Hf incorporated on the Zr sublattice in MoO4Zr (space group No. 141) (1 in 4) was studied in r²SCAN+rVV10, where its net spin magnetic moment per cell equals 8 μ_B and its largest local magnetic moment (spin contribution) equals 1.437 μ_B. Within r²SCAN+D3(BJ)-ATM, Ca incorporated on the K sublattice (9-fold site) in Br3InK (space group No. 147) (1 in 8) is found to have a net spin magnetic moment per cell of 1 μ_B and a largest local magnetic moment (spin contribution) of 0.222 μ_B. A neutral Cd vacancy defect (next to 2 S and 2 Se) in Cd4S3Se (space group No. 115) (32-atom cell) was studied in r²SCAN+D4 (remark: doubtful: the moment doesn't fit the electron count, so bands are partly filled on this k-mesh), where its net spin magnetic moment per cell equals 0.741 μ_B and its largest local magnetic moment (spin contribution) equals 0.172 μ_B. S incorporated on the Cl sublattice (site 2 of 2) in ClRb (space group No. 160) (1 in 14) was studied in r²SCAN+D4, where its net spin magnetic moment per cell equals 1 μ_B and its largest local magnetic moment (spin contribution) equals 0.862 μ_B. Within DFT (PBEsol), Mo incorporated on the Nb sublattice in LiNbO6Sc2 (space group No. 146) (1 in 4) is found to have a net spin magnetic moment per cell of 1 μ_B. Cr incorporated on the Si sublattice in O2Si (space group No. 182) (1 in 12) was studied in r2SCAN meta-GGA, where its net spin magnetic moment per cell equals 2 μ_B and its largest local magnetic moment (spin contribution) equals 1.586 μ_B. Within r2SCAN meta-GGA, a neutral Zn vacancy defect (site 1 of 5) in Cd2S5Se2Zn5 (space group No. 160) (42-atom cell) (remark: doubtful: the moment doesn't fit the electron count, so bands are partly filled on this k-mesh) is found to have a net spin magnetic moment per cell of 1 μ_B and a largest local magnetic moment (spin contribution) of 0.144 μ_B. Within DFT (PBEsol), Na incorporated on the In sublattice in In2O7Si2 (space group No. 12) (1 in 6) is found to have a net spin magnetic moment per cell of 1.999 μ_B and a largest local magnetic moment (spin contribution) of 0.242 μ_B. Within AM05, Na incorporated on the Ca sublattice in titanite-type CaGe2O5 (space group No. 15) (1 in 4) is found to have a net spin magnetic moment per cell of 0.998 μ_B and a largest local magnetic moment (spin contribution) of 0.489 μ_B. Within GAM, B substituting for Si in V2Si2O7 (space group C2/m) (1 in 6) is found to have a net spin magnetic moment per cell of 11 μ_B and a largest local magnetic moment (spin contribution) of 1.910 μ_B. Zn incorporated on the Al sublattice (site 2 of 4) in kyanite (Al2O5Si) (space group No. 2) (1 in 8) was studied in SCAN, where its net spin magnetic moment per cell equals 1 μ_B and its largest local magnetic moment (spin contribution) equals 0.332 μ_B. Within r2SCAN meta-GGA, As incorporated on the O sublattice (3-fold site) in AlIn2O6Sc (space group No. 12) (1 in 24) is found to have a net spin magnetic moment per cell of 1 μ_B and a largest local magnetic moment (spin contribution) of 0.333 μ_B. Within r2SCAN meta-GGA, neutral antisite Ni on the Cu sublattice (site 3 of 3) in CoCu4Ni3 (space group No. 35) (32-atom cell) (remark: doubtful) is found to have a net spin magnetic moment per cell of 14.45 μ_B. Within HSE06 hybrid DFT, a neutral N vacancy defect (site 2 of 3) in Al4In2N3P3 (space group No. 156) (48-atom cell) (remark: doubtful) is found to have a net spin magnetic moment per cell of 1 μ_B. Within r²SCAN+rVV10, a neutral Zr-on-Ba antisite (site 2 of 2) in Ba3ZrTi2O9 (space group P-3m1) (30-atom cell) (remark: doubtful: the moment doesn't fit the electron count, so bands are partly filled on this k-mesh) is found to have a net spin magnetic moment per cell of 1.824 μ_B and a largest local magnetic moment (spin contribution) of 0.902 μ_B. C incorporated on the N sublattice (site 3 of 7) in Al3Ga3N7Sc (space group No. 8) (1 in 21) was studied in r2SCAN meta-GGA, where its net spin magnetic moment per cell equals 1 μ_B and its largest local magnetic moment (spin contribution) equals 0.444 μ_B. Within PBEsol+SOC, a neutral Cr vacancy defect in B6CrTa2 (space group No. 191) (36-atom cell) (remark: doubtful) is found to have a net spin magnetic moment per cell of 1.712 μ_B and a largest local magnetic moment (spin contribution) of 0.625 μ_B. Within DFT (PBEsol), Al incorporated on the Fe sublattice in Fe2NiPt (space group No. 139) (1 in 16) (remark: doubtful) is found to have a net spin magnetic moment per cell of 46.93 μ_B. A neutral In vacancy defect (site 2 of 2) in GaIn2O6Sc (space group No. 8) (30-atom cell) was studied in DFT (PBEsol), where its net spin magnetic moment per cell equals 3 μ_B and its largest local magnetic moment (spin contribution) equals 0.557 μ_B. Sb incorporated on the S sublattice (site 1 of 2) in Cd2SSe (space group No. 24) (1 in 8) was studied in DFT-LDA (remark: doubtful), where its net spin magnetic moment per cell equals 0.223 μ_B and its largest local magnetic moment (spin contribution) equals 0.110 μ_B. Zn incorporated on the Ga sublattice (site 4 of 4) in Ga2S3 (space group No. 8) (1 in 12) was studied in DFT-LDA (remark: doubtful), where its net spin magnetic moment per cell equals 0.285 μ_B and its largest local magnetic moment (spin contribution) equals 0.053 μ_B. W substituting for Ge in GeCu2O4 (space group Fddd) (1 in 4) was studied in mBJ, where its net spin magnetic moment per cell equals 0.059 μ_B and its largest local magnetic moment (spin contribution) equals 0.680 μ_B. A neutral Al vacancy defect (site 1 of 2) in AlBa2O6Ru (space group No. 166) (40-atom cell) was studied in r²SCAN+D3(BJ) (remark: not the ground state), where its net spin magnetic moment per cell equals 9 μ_B and its largest local magnetic moment (spin contribution) equals 1.680 μ_B. A neutral P vacancy (site 4 of 7) in In2Ga2Al3P7 (space group R3m) (42-atom cell) was studied in LAK (remark: doubtful), where its net spin magnetic moment per cell equals 0.333 μ_B and its largest local magnetic moment (spin contribution) equals 0.060 μ_B.